Mn2P2S3Se3 in R3, -0.5% biaxial strain in the (0001) plane
functional: HSE06 hybrid DFT
magnetization M: 0.00 μB/atom

VSnS4 in No. 164, +1% uniaxial deformation along [1-100]
functional: PBE+D3(BJ)
magnetization M: 0.17 μB/atom

In2CrF4 in No. 139
functional: r²SCAN+rVV10
magnetization M: 0.53 μB/atom

YCu2Er in No. 225
functional: r2SCAN meta-GGA
magnetization M: 0.71 μB/atom

SbNi2AlO6 in R3
functional: DFT (PBE)
magnetization M: 0.00 μB/atom

RhPt2Ni in No. 156
functional: DFT-LDA
magnetization M: 0.45 μB/atom

CuF2 in No. 61, +1% uniaxial deformation along [100]
functional: HSEsol
magnetization M: 0.00 μB/atom

Fe2Co2PtNi3 in No. 99
functional: r2SCAN meta-GGA
magnetization M: 1.51 μB/atom